{"compound": "(MeCp)Rh(chd) + CH3SH gas-phase protolysis to Rh(CH3S)(chd) + MeCpH", "system": "MeCpH: 1-methylcyclopentadiene, chd: 1,3-cyclohexadiene", "method": "ωB97X-D3(BJ)", "length of the reacting Rh–C bond in the first reactant [angstrom]": 2.20, "Mayer bond order (MBO) of the reactive Rh–C bond in the first reactant": 1.85, "Rh Hirshfeld charge (first reactant) [e]": 0.33, "H–S bond length (reacting bond, second reactant) [angstrom]": 1.34, "MBO(H–S) for the reacting bond in the second reactant": 0.98}
{"compound": "gas-phase ligand exchange Rh(EtCp)(cod) + AlCl3 → Rh(cod)Cl + Al(EtCp)Cl2", "system": "cod: 1,5-cyclooctadiene", "method": "ωB97X-D3(BJ)", "length of the reacting Rh–C bond in the first reactant [angstrom]": 2.21, "Mayer bond order (MBO) of the reactive Rh–C bond in the first reactant": 1.80, "Rh Hirshfeld charge (first reactant) [e]": 0.35, "Al–Cl bond length (reacting bond, second reactant) [angstrom]": 2.07, "MBO(Al–Cl) for the reacting bond in the second reactant": 1.27, "net atomic charge of Al in the second reactant from Hirshfeld analysis [e]": 0.54}
{"compound": "activated complex through which Rh(CH2CHCH2)(CO)2 and GeH4 exchange ligands in the gas phase to form RhH(CO)2 and GeH3CH2CHCH2", "system": "singlet path, step 1 of 2", "method": "ωB97X-D3(BJ)", "r(Rh–C) of the scissile bond [angstrom]": 2.15, "rhodium-carbon bond order from Mayer analysis for the bond that the reaction breaks": 1.78, "r(Ge–H) of the scissile bond [angstrom]": 1.71, "germanium-hydrogen bond order from Mayer analysis for the bond that the reaction breaks": 0.53, "d(Rh–H) for the bond formed by the reaction [angstrom]": 1.72, "MBO(Rh–H) for the bond formed during the reaction": 0.43}